Q: What does HSE06 give for oxygen vacancy in amorphous In–Ga–Zn–O (In:Ga:Zn = 2:1:1) (Fermi level at the conduction band minimum, against ½O2) (remark: a learned potential made the glass; not checked against measurements)?
A: The standard deviation over samples of the formation energy at the most stable site (charge +2) is 0.14 eV and the standard deviation over samples of the formation energy at the most stable site (charge 0) is 0.26 eV.

Q: What does DD-PBE0 give for interstitial H in amorphous In-Ga-Zn oxide (In:Ga:Zn = 4:1:1) (Fermi level at the conduction band minimum, against ½H2) (remark: a learned potential made the glass; not checked against measurements)?
A: The standard deviation over samples of the formation energy at the most stable site (charge +1) is 0.24 eV and the standard deviation over samples of the formation energy at the most stable site (charge -1, counting only the hydride at -1) is 0.18 eV.

Q: What does HSE06 give for oxygen vacancy in amorphous In–Ga–Zn–O (In:Ga:Zn = 1:1:2) (Fermi level at the conduction band minimum, against ½O2) (remark: a learned potential made the glass; not checked against measurements)?
A: The standard deviation over samples of the formation energy at the most stable site (charge +2) is 0.26 eV and the standard deviation over samples of the formation energy at the most stable site (charge 0) is 0.17 eV.

Task: estimate the HISS result for an O vacancy in amorphous In-Ga-Zn oxide (In:Ga:Zn = 1:1:4) (Fermi level at the conduction band minimum, against ½O2) (remark: a learned potential made the glass; not checked against measurements).
Answer: standard deviation over samples of the formation energy at the most stable site (charge +2) 0.22 eV and standard deviation over samples of the formation energy at the most stable site (charge 0) 0.21 eV

Task: estimate the DD-PBE0 result for an O vacancy in amorphous InGaZnO4 of low density (4.75 g/cm³) (Fermi level at the conduction band minimum, against ½O2) (remark: a learned potential made the glass; not checked against measurements).
Answer: standard deviation over samples of the formation energy at the most stable site (charge +2) 0.14 eV and standard deviation over samples of the formation energy at the most stable site (charge 0) 0.11 eV

Task: estimate the HISS result for oxygen vacancy in amorphous In–Ga–Zn–O (In:Ga:Zn = 10:1:1) (Fermi level at the conduction band minimum, against ½O2) (remark: a learned potential made the glass; not checked against measurements).
Answer: standard deviation over samples of the formation energy at the most stable site (charge +2) 0.24 eV and standard deviation over samples of the formation energy at the most stable site (charge 0) 0.33 eV

Task: estimate the r²SCAN result for oxygen vacancy in amorphous In–Ga–Zn–O (In:Ga:Zn = 1:4:1) (Fermi level at the conduction band minimum, against ½O2) (remark: a learned potential made the glass; not checked against measurements).
Answer: standard deviation over samples of the formation energy at the most stable site (charge +2) 0.29 eV and standard deviation over samples of the formation energy at the most stable site (charge 0) 0.23 eV

Q: What does HSE06 give for an O vacancy in amorphous Ga-Zn oxide (Ga:Zn = 1:5) (Fermi level at the conduction band minimum, against ½O2) (remark: a learned potential made the glass; not checked against measurements)?
A: The standard deviation over samples of the formation energy at the most stable site (charge +2) is 0.24 eV and the standard deviation over samples of the formation energy at the most stable site (charge 0) is 0.20 eV.

Task: estimate the r²SCAN result for a-In-Zn-O (In:Zn = 5:1) containing an H_i defect (Fermi level at the conduction band minimum, against ½H2) (remark: a learned potential made the glass; not checked against measurements).
Answer: standard deviation over samples of the formation energy at the most stable site (charge +1) 0.07 eV and standard deviation over samples of the formation energy at the most stable site (charge -1, counting only the hydride at -1) 0.13 eV

Task: estimate the r²SCAN result for vacant O site in amorphous Ga₂O₃ (Fermi level at the conduction band minimum, against ½O2) (remark: a learned potential made the glass; not checked against measurements).
Answer: standard deviation over samples of the formation energy at the most stable site (charge +2) 0.31 eV and standard deviation over samples of the formation energy at the most stable site (charge 0) 0.12 eV

Q: What does DD-PBE0 give for H interstitial in 3:1:2 (In:Ga:Zn) amorphous In-Ga-Zn oxide (Fermi level at the conduction band minimum, against ½H2) (remark: a learned potential made the glass; not checked against measurements)?
A: The standard deviation over samples of the formation energy at the most stable site (charge +1) is 0.13 eV and the standard deviation over samples of the formation energy at the most stable site (charge -1, counting only the hydride at -1) is 0.19 eV.